Relaxed structures from a DFT study of Cr at the Σ5 (001) twist grain boundary in fcc Rh

They can include metastable forms and reference structures, such as a clean host or a free molecule. Learned potentials proposed many of the starting structures, and made any amorphous part.

A periodic cell (CrRh149, net moment 0.3 μB), relaxed in r2SCAN with the first 20 atoms held:
150
Lattice="6.0093 6.0093 0 -6.0093 6.0093 0 -1.7949 2.9904 29.013" pbc="T T T"
Rh 1.199 3.612 0.053
Rh 1.199 9.621 0.053
Rh -1.803 6.61 1.849
Rh 4.206 6.611 1.849
Rh 0.623 1.818 2.097
Rh -0.586 4.186 2.097
Rh -4.228 5.393 2.096
Rh 1.781 5.392 2.096
Rh 0.623 7.827 2.097
Rh -3.02 9.035 2.098
Rh 2.989 9.035 2.098
Rh -0.586 10.195 2.097
Rh -1.814 4.178 28.816
Rh -4.18 5.386 28.814
Rh -3.021 7.82 28.818
Rh 2.988 7.82 28.818
Rh -5.389 9.029 28.817
Rh 0.62 9.029 28.817
Rh -1.814 10.187 28.816
Rh -4.18 11.394 28.814
Rh -1.207 2.39 3.915
Rh -2.401 4.819 3.918
Rh 3.608 4.822 3.917
Rh -0.014 6.011 3.917
Rh -3.596 7.206 3.917
Rh 2.411 7.205 3.918
Rh -1.207 8.402 3.915
Rh -0.012 12.021 3.918
Rh 1.202 3.606 3.955
Rh 1.202 9.615 3.953
Rh 0.598 1.794 5.831
Rh -0.61 4.207 5.831
Rh -4.204 5.414 5.833
Rh 1.803 5.415 5.837
Rh -1.804 6.608 5.829
Rh 4.205 6.609 5.829
Rh 0.595 7.804 5.83
Rh -3 9.011 5.831
Rh 3.01 9.009 5.829
Rh -0.61 10.219 5.829
Rh -1.196 2.404 7.73
Rh 1.194 3.605 7.737
Rh -2.42 4.806 7.725
Rh -0.002 6.005 7.733
Rh -3.604 7.217 7.734
Rh 2.411 7.223 7.726
Rh -1.191 8.406 7.721
Rh 1.193 9.614 7.734
Rh -2.417 10.809 7.733
Rh -0.009 12.009 7.724
Rh -0.59 4.207 9.642
Rh -4.209 5.41 9.629
Rh 1.791 5.394 9.644
Rh -1.806 6.6 9.627
Rh 4.199 6.601 9.627
Rh -5.4 7.82 9.64
Rh 0.601 7.806 9.633
Rh -3.031 9.018 9.639
Rh 2.993 9.012 9.631
Rh -0.609 10.226 9.63
Rh -1.188 2.409 11.5
Rh -2.407 4.803 11.541
Rh 0.018 5.986 11.547
Rh -3.62 7.214 11.538
Rh 2.387 7.185 11.541
Rh -1.221 8.423 11.504
Rh 1.2 9.628 11.543
Rh -2.445 10.81 11.544
Rh 0.017 12.025 11.539
Cr 1.19 3.621 11.573
Rh -0.616 4.185 13.35
Rh -5.428 7.838 13.343
Rh -3.006 8.996 13.343
Rh -1.788 6.629 13.357
Rh 4.221 6.627 13.354
Rh 0.574 7.838 13.359
Rh 3.018 8.986 13.354
Rh -0.632 10.205 13.358
Rh -4.204 5.41 13.599
Rh 1.797 5.404 13.585
Rh -1.19 2.397 15.401
Rh -1.183 8.407 15.416
Rh 0.027 4.826 15.648
Rh -4.767 7.197 15.645
Rh 1.236 7.192 15.647
Rh -3.615 9.628 15.647
Rh 2.391 9.627 15.648
Rh 0.028 10.837 15.649
Rh -2.406 5.982 15.651
Rh -2.407 11.992 15.65
Rh -1.79 4.188 17.466
Rh -4.195 5.404 17.505
Rh 1.815 5.403 17.504
Rh -0.593 6.618 17.468
Rh -2.98 7.813 17.468
Rh 3.029 7.811 17.468
Rh -5.411 9.006 17.466
Rh 0.6 9.005 17.468
Rh -1.789 10.198 17.465
Rh -0.591 12.63 17.465
Rh -1.19 2.399 19.383
Rh 0.001 4.801 19.381
Rh -2.386 6.007 19.381
Rh -4.8 7.213 19.382
Rh 1.21 7.213 19.383
Rh -1.192 8.408 19.384
Rh -3.594 9.603 19.381
Rh 2.415 9.602 19.381
Rh 0.001 10.81 19.381
Rh -2.385 12.017 19.381
Rh -1.799 4.202 21.281
Rh -4.198 5.404 21.283
Rh 1.812 5.404 21.283
Rh -0.586 6.605 21.285
Rh -2.996 7.8 21.28
Rh 3.014 7.801 21.28
Rh -5.401 9.014 21.28
Rh 0.608 9.014 21.28
Rh -1.8 10.21 21.28
Rh -0.587 12.614 21.285
Rh 0.013 4.802 23.184
Rh -2.395 5.998 23.185
Rh -4.8 7.211 23.184
Rh 1.209 7.212 23.184
Rh -7.21 8.407 23.18
Rh -1.2 8.407 23.18
Rh -3.598 9.608 23.181
Rh 2.411 9.608 23.181
Rh 0.013 10.811 23.184
Rh -2.395 12.007 23.184
Rh -1.787 4.202 25.083
Rh -4.202 5.41 25.083
Rh -0.596 6.604 25.081
Rh -2.996 7.799 25.082
Rh 3.013 7.799 25.082
Rh -5.41 9.005 25.083
Rh 0.599 9.005 25.083
Rh -1.788 10.211 25.083
Rh -4.202 11.419 25.083
Rh -0.596 12.614 25.081
Rh 0.002 4.814 26.998
Rh -2.386 6.007 26.997
Rh -4.815 7.2 26.997
Rh 1.194 7.2 26.997
Rh -7.202 8.393 26.998
Rh -1.193 8.393 26.999
Rh -3.6 9.608 26.959
Rh 2.409 9.608 26.959
Rh 0.002 10.824 26.998
Rh -2.386 12.016 26.997

A periodic cell (CrRh149, net moment 0.3 μB), relaxed in r2SCAN with the first 20 atoms held:
150
Lattice="6.0093 6.0093 0 -6.0093 6.0093 0 -1.7949 2.9904 29.013" pbc="T T T"
Rh 1.199 3.612 0.053
Rh 1.199 9.621 0.053
Rh -1.803 6.61 1.849
Rh 4.206 6.611 1.849
Rh 0.623 1.818 2.097
Rh -0.586 4.186 2.097
Rh -4.228 5.393 2.096
Rh 1.781 5.392 2.096
Rh 0.623 7.827 2.097
Rh -3.02 9.035 2.098
Rh 2.989 9.035 2.098
Rh -0.586 10.195 2.097
Rh -1.814 4.178 28.816
Rh -4.18 5.386 28.814
Rh -3.021 7.82 28.818
Rh 2.988 7.82 28.818
Rh -5.389 9.029 28.817
Rh 0.62 9.029 28.817
Rh -1.814 10.187 28.816
Rh -4.18 11.394 28.814
Rh -1.204 2.393 3.915
Rh -2.401 4.822 3.917
Rh 3.608 4.825 3.917
Rh -0.013 6.013 3.917
Rh -3.596 7.206 3.917
Rh 2.413 7.208 3.917
Rh -1.207 8.402 3.915
Rh -0.013 12.022 3.915
Rh 1.202 3.608 3.955
Rh 1.2 9.616 3.956
Rh 0.6 1.797 5.829
Rh -0.609 4.211 5.831
Rh -4.206 5.416 5.834
Rh 1.805 5.418 5.837
Rh -1.804 6.612 5.832
Rh 4.206 6.614 5.831
Rh 0.598 7.806 5.832
Rh -2.998 9.014 5.828
Rh 3.01 9.014 5.827
Rh -0.612 10.221 5.83
Rh -1.203 2.399 7.722
Rh 1.193 3.612 7.737
Rh -2.411 4.807 7.732
Rh -0.002 6.012 7.733
Rh -3.61 7.226 7.725
Rh 2.405 7.219 7.734
Rh -1.196 8.414 7.73
Rh 1.199 9.626 7.729
Rh -2.405 10.811 7.725
Rh -0.002 12.022 7.731
Rh -0.598 4.233 9.639
Rh -4.207 5.411 9.629
Rh 1.785 5.421 9.643
Rh -1.796 6.603 9.634
Rh 4.199 6.611 9.629
Rh -5.4 7.819 9.631
Rh 0.6 7.801 9.642
Rh -3.015 9.022 9.633
Rh 2.993 9.018 9.633
Rh -0.606 10.228 9.631
Rh -1.193 2.422 11.504
Rh 1.193 3.65 11.547
Rh -2.397 4.824 11.538
Rh -3.602 7.193 11.539
Rh 2.377 7.192 11.546
Rh -1.199 8.398 11.5
Rh 1.195 9.622 11.544
Rh -2.428 10.835 11.541
Rh 0.011 12.023 11.541
Cr 0.014 6.024 11.571
Rh -0.62 4.21 13.346
Rh -1.782 6.63 13.343
Rh 4.227 6.638 13.359
Rh -5.421 7.844 13.359
Rh 0.577 7.83 13.351
Rh -2.989 8.998 13.352
Rh 3.023 8.998 13.355
Rh -0.63 10.206 13.357
Rh -4.203 5.405 13.599
Rh 1.799 5.415 13.585
Rh -1.195 2.383 15.415
Rh -1.196 8.397 15.402
Rh 0.026 4.812 15.649
Rh -2.403 5.966 15.649
Rh -4.773 7.179 15.644
Rh 1.235 7.181 15.642
Rh -3.62 9.615 15.65
Rh 2.388 9.616 15.65
Rh 0.025 10.824 15.65
Rh -2.408 11.981 15.651
Rh -1.79 4.178 17.468
Rh -4.197 5.394 17.505
Rh 1.812 5.393 17.504
Rh -0.594 6.611 17.464
Rh -2.982 7.8 17.466
Rh 3.025 7.802 17.469
Rh -5.411 8.995 17.467
Rh 0.597 8.995 17.468
Rh -1.792 10.187 17.467
Rh -0.595 12.618 17.467
Rh -1.193 2.391 19.384
Rh 0 4.793 19.381
Rh -2.388 5.999 19.381
Rh -4.802 7.204 19.383
Rh 1.208 7.205 19.383
Rh -1.192 8.399 19.384
Rh -3.595 9.593 19.381
Rh 2.414 9.594 19.382
Rh -0.001 10.802 19.381
Rh -2.388 12.008 19.382
Rh -1.801 4.195 21.28
Rh -4.199 5.397 21.283
Rh 1.81 5.397 21.283
Rh -0.588 6.599 21.285
Rh -2.997 7.794 21.28
Rh 3.013 7.794 21.28
Rh -5.402 9.007 21.28
Rh 0.608 9.007 21.281
Rh -1.8 10.204 21.28
Rh -0.587 12.608 21.285
Rh 0.012 4.797 23.184
Rh -2.396 5.993 23.184
Rh -4.801 7.207 23.184
Rh 1.208 7.206 23.184
Rh -7.211 8.402 23.18
Rh -1.201 8.402 23.18
Rh -3.599 9.604 23.181
Rh 2.41 9.604 23.181
Rh 0.012 10.805 23.184
Rh -2.396 12.002 23.184
Rh -1.788 4.198 25.083
Rh -4.203 5.407 25.083
Rh -0.596 6.601 25.081
Rh -2.997 7.796 25.081
Rh 3.012 7.795 25.082
Rh -5.411 9.002 25.083
Rh 0.599 9.002 25.083
Rh -1.788 10.208 25.083
Rh -4.203 11.416 25.083
Rh -0.597 12.61 25.081
Rh 0.002 4.813 26.998
Rh -2.386 6.005 26.996
Rh -4.816 7.199 26.997
Rh 1.194 7.199 26.997
Rh -7.203 8.391 26.998
Rh -1.194 8.392 26.999
Rh -3.601 9.606 26.959
Rh 2.409 9.606 26.959
Rh 0.002 10.822 26.998
Rh -2.386 12.015 26.997

A periodic cell (CrRh149, net moment 0.1 μB), relaxed in r2SCAN with the first 20 atoms held:
150
Lattice="6.0093 6.0093 0 -6.0093 6.0093 0 -1.7949 2.9904 29.013" pbc="T T T"
Rh 1.199 3.612 0.053
Rh 1.199 9.621 0.053
Rh -1.803 6.61 1.849
Rh 4.206 6.611 1.849
Rh 0.623 1.818 2.097
Rh -0.586 4.186 2.097
Rh -4.228 5.393 2.096
Rh 1.781 5.392 2.096
Rh 0.623 7.827 2.097
Rh -3.02 9.035 2.098
Rh 2.989 9.035 2.098
Rh -0.586 10.195 2.097
Rh -1.814 4.178 28.816
Rh -4.18 5.386 28.814
Rh -3.021 7.82 28.818
Rh 2.988 7.82 28.818
Rh -5.389 9.029 28.817
Rh 0.62 9.029 28.817
Rh -1.814 10.187 28.816
Rh -4.18 11.394 28.814
Rh -1.205 2.392 3.915
Rh -2.4 4.822 3.917
Rh 3.61 4.822 3.917
Rh -0.012 6.013 3.917
Rh -3.594 7.207 3.917
Rh 2.415 7.207 3.917
Rh -1.205 8.402 3.914
Rh -0.012 12.022 3.917
Rh 1.204 3.607 3.955
Rh 1.204 9.617 3.955
Rh 0.601 1.797 5.829
Rh -0.607 4.21 5.829
Rh -4.203 5.418 5.834
Rh 1.807 5.418 5.834
Rh -1.801 6.611 5.83
Rh 4.208 6.612 5.83
Rh 0.601 7.807 5.829
Rh -2.996 9.014 5.829
Rh 3.013 9.014 5.829
Rh -0.607 10.22 5.829
Rh -1.194 2.407 7.728
Rh 1.198 3.609 7.734
Rh -2.409 4.805 7.73
Rh 0.001 6.012 7.731
Rh -3.597 7.22 7.731
Rh 2.412 7.22 7.732
Rh -1.194 8.416 7.728
Rh 1.197 9.618 7.734
Rh -2.408 10.815 7.73
Rh 0.002 12.022 7.731
Rh -0.597 4.219 9.633
Rh -4.205 5.413 9.632
Rh 1.805 5.414 9.632
Rh -1.804 6.608 9.628
Rh 4.206 6.607 9.628
Rh -5.399 7.815 9.632
Rh 0.611 7.814 9.633
Rh -3.01 9.021 9.633
Rh 3 9.021 9.633
Rh -0.598 10.228 9.632
Rh -1.201 2.409 11.508
Rh 1.208 3.624 11.547
Rh -2.411 4.818 11.546
Rh 0.016 6.015 11.547
Rh -3.606 7.203 11.544
Rh 2.404 7.202 11.547
Rh -1.2 8.418 11.507
Rh 1.21 9.634 11.546
Rh -2.412 10.827 11.546
Rh 0.014 12.022 11.543
Rh -0.619 4.198 13.364
Rh -1.777 6.633 13.367
Rh 4.23 6.632 13.368
Rh -5.42 7.841 13.363
Rh 0.594 7.847 13.366
Rh -2.985 8.998 13.363
Rh 3.026 9.001 13.365
Rh -0.62 10.207 13.364
Rh -4.205 5.421 13.596
Rh 1.804 5.415 13.61
Rh -1.201 2.389 15.426
Rh -1.196 8.408 15.413
Rh 0.019 4.816 15.662
Rh -2.411 5.969 15.656
Rh -4.779 7.175 15.652
Rh 1.231 7.183 15.668
Rh -3.632 9.619 15.657
Rh 2.388 9.605 15.668
Rh 0.022 10.826 15.659
Rh -2.422 11.994 15.665
Cr 3.023 7.791 17.44
Rh -1.808 4.152 17.467
Rh -4.191 5.381 17.509
Rh 1.811 5.415 17.513
Rh -0.592 6.619 17.472
Rh -2.987 7.802 17.471
Rh -5.429 8.988 17.471
Rh 0.61 8.99 17.474
Rh -1.807 10.2 17.471
Rh -0.622 12.63 17.465
Rh -1.212 2.384 19.373
Rh -0.008 4.792 19.382
Rh -2.39 5.995 19.384
Rh -4.81 7.202 19.382
Rh 1.213 7.211 19.377
Rh -1.196 8.403 19.387
Rh -3.605 9.594 19.384
Rh 2.412 9.58 19.376
Rh -0.008 10.806 19.381
Rh -2.4 12.022 19.372
Rh -1.807 4.192 21.278
Rh -4.209 5.404 21.289
Rh 1.807 5.4 21.281
Rh -0.601 6.593 21.291
Rh -3.002 7.795 21.28
Rh 3.008 7.795 21.278
Rh -5.4 9.012 21.285
Rh 0.604 9.006 21.278
Rh -1.8 10.198 21.286
Rh -0.595 12.61 21.282
Rh 0.008 4.797 23.185
Rh -2.398 5.994 23.185
Rh -4.804 7.204 23.183
Rh 1.203 7.207 23.182
Rh -7.214 8.402 23.177
Rh -1.206 8.404 23.18
Rh -3.605 9.603 23.181
Rh 2.407 9.604 23.179
Rh 0.008 10.806 23.185
Rh -2.401 12.003 23.182
Rh -1.79 4.198 25.084
Rh -4.204 5.406 25.082
Rh -0.599 6.602 25.081
Rh -3 7.796 25.083
Rh 3.01 7.796 25.081
Rh -5.414 9 25.083
Rh 0.596 9.003 25.083
Rh -1.792 10.208 25.082
Rh -4.206 11.416 25.083
Rh -0.599 12.61 25.081
Rh 0 4.813 27
Rh -2.387 6.006 26.997
Rh -4.816 7.198 26.997
Rh 1.192 7.2 26.997
Rh -7.204 8.39 26.998
Rh -1.195 8.393 26.999
Rh -3.603 9.606 26.959
Rh 2.408 9.607 26.959
Rh 0 10.822 26.999
Rh -2.389 12.014 26.995

A periodic cell (CrRh149, net moment 0.2 μB), relaxed in r2SCAN with the first 20 atoms held:
150
Lattice="6.0093 6.0093 0 -6.0093 6.0093 0 -1.7949 2.9904 29.013" pbc="T T T"
Rh 1.199 3.612 0.053
Rh 1.199 9.621 0.053
Rh -1.803 6.61 1.849
Rh 4.206 6.611 1.849
Rh 0.623 1.818 2.097
Rh -0.586 4.186 2.097
Rh -4.228 5.393 2.096
Rh 1.781 5.392 2.096
Rh 0.623 7.827 2.097
Rh -3.02 9.035 2.098
Rh 2.989 9.035 2.098
Rh -0.586 10.195 2.097
Rh -1.814 4.178 28.816
Rh -4.18 5.386 28.814
Rh -3.021 7.82 28.818
Rh 2.988 7.82 28.818
Rh -5.389 9.029 28.817
Rh 0.62 9.029 28.817
Rh -1.814 10.187 28.816
Rh -4.18 11.394 28.814
Rh -1.207 2.392 3.914
Rh -2.401 4.822 3.917
Rh 3.608 4.822 3.917
Rh -0.014 6.013 3.917
Rh -3.596 7.207 3.917
Rh 2.413 7.207 3.917
Rh -1.207 8.401 3.915
Rh -0.014 12.022 3.917
Rh 1.202 3.607 3.955
Rh 1.202 9.616 3.955
Rh 0.598 1.797 5.83
Rh -0.61 4.21 5.829
Rh -4.206 5.418 5.834
Rh 1.803 5.418 5.834
Rh -1.804 6.611 5.83
Rh 4.205 6.611 5.83
Rh 0.598 7.806 5.829
Rh -2.999 9.013 5.829
Rh 3.01 9.014 5.829
Rh -0.61 10.22 5.829
Rh -1.198 2.406 7.728
Rh 1.193 3.609 7.734
Rh -2.413 4.804 7.73
Rh -0.003 6.012 7.731
Rh -3.602 7.219 7.732
Rh 2.407 7.22 7.731
Rh -1.199 8.415 7.728
Rh 1.193 9.618 7.734
Rh -2.413 10.815 7.731
Rh -0.003 12.021 7.731
Rh -0.603 4.218 9.633
Rh -4.21 5.413 9.632
Rh 1.798 5.414 9.632
Rh -1.809 6.607 9.627
Rh 4.2 6.607 9.628
Rh -5.405 7.813 9.633
Rh 0.605 7.814 9.633
Rh -3.017 9.02 9.633
Rh 2.994 9.02 9.633
Rh -0.604 10.227 9.633
Rh -1.208 2.408 11.507
Rh 1.199 3.624 11.549
Rh -2.42 4.818 11.544
Rh 0.008 6.013 11.547
Rh -3.614 7.202 11.546
Rh 2.396 7.201 11.546
Rh -1.209 8.417 11.508
Rh 1.2 9.631 11.546
Rh -2.42 10.826 11.544
Rh 0.007 12.021 11.545
Rh -0.633 4.202 13.365
Rh -1.791 6.632 13.368
Rh 4.221 6.632 13.366
Rh -5.43 7.843 13.367
Rh 0.58 7.841 13.368
Rh -2.994 8.998 13.361
Rh 3.016 8.996 13.361
Rh -0.628 10.207 13.363
Rh -4.218 5.41 13.596
Rh 1.796 5.409 13.61
Rh -1.2 2.398 15.412
Rh -1.19 8.4 15.426
Rh 0.024 4.821 15.673
Rh -2.396 5.98 15.669
Rh -4.771 7.189 15.653
Rh 1.223 7.178 15.661
Rh -3.619 9.62 15.66
Rh 2.39 9.623 15.656
Rh 0.032 10.831 15.657
Rh -2.41 11.979 15.657
Cr -0.582 6.616 17.44
Rh -1.785 4.2 17.474
Rh -4.183 5.409 17.509
Rh 1.793 5.404 17.512
Rh -2.955 7.794 17.468
Rh 3.017 7.796 17.471
Rh -5.421 9.008 17.474
Rh 0.589 8.977 17.466
Rh -1.782 10.178 17.47
Rh -0.593 12.622 17.471
Rh -1.194 2.394 19.387
Rh -0.005 4.806 19.375
Rh -2.373 6.004 19.376
Rh -4.795 7.21 19.385
Rh 1.196 7.2 19.375
Rh -1.185 8.387 19.372
Rh -3.593 9.595 19.381
Rh 2.412 9.594 19.382
Rh 0.004 10.801 19.381
Rh -2.387 12.006 19.383
Rh -1.798 4.198 21.278
Rh -4.206 5.393 21.289
Rh 1.809 5.4 21.28
Rh -0.588 6.6 21.282
Rh -2.993 7.794 21.278
Rh 3.02 7.8 21.285
Rh -5.395 9 21.287
Rh 0.607 9.006 21.278
Rh -1.804 10.212 21.285
Rh -0.587 12.609 21.285
Rh 0.013 4.796 23.182
Rh -2.396 5.994 23.182
Rh -4.802 7.209 23.184
Rh 1.209 7.206 23.182
Rh -7.212 8.402 23.181
Rh -1.201 8.403 23.177
Rh -3.598 9.604 23.182
Rh 2.411 9.604 23.183
Rh 0.016 10.807 23.184
Rh -2.395 12.001 23.184
Rh -1.788 4.199 25.083
Rh -4.202 5.409 25.083
Rh -0.596 6.601 25.081
Rh -2.996 7.797 25.081
Rh 3.013 7.794 25.081
Rh -5.412 9.003 25.083
Rh 0.6 9.002 25.083
Rh -1.786 10.207 25.083
Rh -4.202 11.416 25.082
Rh -0.596 12.61 25.082
Rh 0.001 4.812 26.997
Rh -2.387 6.006 26.996
Rh -4.816 7.2 26.997
Rh 1.195 7.198 26.997
Rh -7.203 8.391 26.999
Rh -1.192 8.392 26.998
Rh -3.6 9.606 26.96
Rh 2.409 9.606 26.961
Rh 0.003 10.823 26.998
Rh -2.385 12.014 26.997

A periodic cell (CrRh149, net moment 0.2 μB), relaxed in r2SCAN with the first 20 atoms held:
150
Lattice="6.0093 6.0093 0 -6.0093 6.0093 0 -1.7949 2.9904 29.013" pbc="T T T"
Rh 1.199 3.612 0.053
Rh 1.199 9.621 0.053
Rh -1.803 6.61 1.849
Rh 4.206 6.611 1.849
Rh 0.623 1.818 2.097
Rh -0.586 4.186 2.097
Rh -4.228 5.393 2.096
Rh 1.781 5.392 2.096
Rh 0.623 7.827 2.097
Rh -3.02 9.035 2.098
Rh 2.989 9.035 2.098
Rh -0.586 10.195 2.097
Rh -1.814 4.178 28.816
Rh -4.18 5.386 28.814
Rh -3.021 7.82 28.818
Rh 2.988 7.82 28.818
Rh -5.389 9.029 28.817
Rh 0.62 9.029 28.817
Rh -1.814 10.187 28.816
Rh -4.18 11.394 28.814
Rh -1.205 2.391 3.914
Rh -2.399 4.821 3.917
Rh 3.61 4.821 3.917
Rh -0.011 6.011 3.917
Rh -3.594 7.206 3.917
Rh 2.415 7.206 3.917
Rh -1.205 8.4 3.914
Rh -0.011 12.021 3.917
Rh 1.204 3.606 3.955
Rh 1.204 9.615 3.955
Rh 0.601 1.794 5.829
Rh -0.606 4.207 5.829
Rh -4.202 5.415 5.834
Rh 1.807 5.415 5.834
Rh -1.801 6.608 5.83
Rh 4.209 6.609 5.83
Rh 0.601 7.804 5.829
Rh -2.995 9.011 5.829
Rh 3.014 9.011 5.829
Rh -0.607 10.217 5.829
Rh -1.193 2.402 7.728
Rh 1.199 3.605 7.733
Rh -2.408 4.801 7.73
Rh 0.003 6.008 7.731
Rh -3.597 7.216 7.731
Rh 2.412 7.216 7.732
Rh -1.193 8.412 7.728
Rh 1.198 9.614 7.734
Rh -2.408 10.81 7.73
Rh 0.002 12.018 7.731
Rh -0.597 4.213 9.633
Rh -4.205 5.408 9.632
Rh 1.806 5.408 9.632
Rh -1.802 6.602 9.627
Rh 4.207 6.602 9.628
Rh -5.398 7.809 9.633
Rh 0.612 7.809 9.633
Rh -3.009 9.015 9.633
Rh 3.001 9.016 9.633
Rh -0.597 10.222 9.633
Rh -1.199 2.401 11.507
Rh 1.209 3.617 11.548
Rh -2.409 4.81 11.544
Rh 0.018 6.006 11.545
Rh -3.605 7.197 11.543
Rh 2.406 7.195 11.546
Rh -1.198 8.411 11.508
Rh 1.21 9.626 11.549
Rh -2.411 10.819 11.546
Rh 0.017 12.013 11.544
Rh -0.619 4.19 13.366
Rh -1.778 6.623 13.363
Rh 4.237 6.619 13.365
Rh -5.419 7.834 13.363
Rh 0.59 7.833 13.365
Rh -2.983 8.99 13.365
Rh 3.027 8.988 13.364
Rh -0.616 10.198 13.367
Rh -4.195 5.407 13.596
Rh 1.81 5.408 13.61
Rh -1.195 2.392 15.412
Rh -1.205 8.408 15.427
Rh 0.017 4.827 15.659
Rh -2.425 5.975 15.654
Rh -4.785 7.184 15.653
Rh 1.224 7.187 15.657
Rh -3.618 9.629 15.664
Rh 2.376 9.618 15.656
Rh 0.003 10.826 15.671
Rh -2.418 11.986 15.671
Cr -1.813 10.191 17.439
Rh -1.801 4.184 17.471
Rh -4.22 5.389 17.509
Rh 1.823 5.394 17.512
Rh -0.613 6.628 17.47
Rh -2.982 7.83 17.465
Rh 3.028 7.8 17.473
Rh -5.41 9.011 17.472
Rh 0.562 9.013 17.469
Rh -0.61 12.607 17.473
Rh -1.198 2.395 19.387
Rh -0.008 4.803 19.383
Rh -2.399 6.008 19.381
Rh -4.806 7.213 19.384
Rh 1.199 7.212 19.383
Rh -1.207 8.42 19.372
Rh -3.589 9.607 19.373
Rh 2.401 9.597 19.383
Rh -0.023 10.805 19.375
Rh -2.391 12.003 19.375
Rh -1.807 4.201 21.28
Rh -4.198 5.408 21.29
Rh 1.807 5.401 21.28
Rh -0.59 6.597 21.29
Rh -3.001 7.802 21.278
Rh 3 7.808 21.287
Rh -5.415 9.008 21.285
Rh 0.598 9.014 21.277
Rh -1.806 10.209 21.278
Rh -0.595 12.611 21.283
Rh 0.006 4.803 23.184
Rh -2.404 5.996 23.184
Rh -4.806 7.211 23.186
Rh 1.203 7.211 23.185
Rh -7.213 8.407 23.18
Rh -1.206 8.406 23.178
Rh -3.604 9.608 23.179
Rh 2.406 9.606 23.181
Rh 0.008 10.81 23.182
Rh -2.401 12.007 23.182
Rh -1.792 4.201 25.084
Rh -4.207 5.408 25.083
Rh -0.601 6.604 25.08
Rh -3.001 7.799 25.082
Rh 3.011 7.798 25.081
Rh -5.414 9.007 25.083
Rh 0.595 9.004 25.083
Rh -1.792 10.21 25.083
Rh -4.206 11.42 25.082
Rh -0.599 12.613 25.081
Rh -0.001 4.815 26.998
Rh -2.389 6.006 26.997
Rh -4.818 7.2 26.999
Rh 1.192 7.2 26.999
Rh -7.204 8.393 26.998
Rh -1.196 8.393 26.997
Rh -3.603 9.608 26.959
Rh 2.408 9.607 26.959
Rh 0.001 10.822 26.997
Rh -2.387 12.016 26.996
